{"compound": "rhombohedral AsBrMgTe₂", "space_group": "R3̄m", "method": "rev-vdW-DF2", "density [g/cm³]": 5.17, "energy above competing phases [meV/atom]": 45}